Computed values

[DD-RSH-CAM with spin-orbit coupling] RhBO3 [R-3c]: calculated band gap = 3.94 eV
[DFT-r2SCAN] Ca2Lu2TaN5 [C2]: calculated band gap = 1.38 eV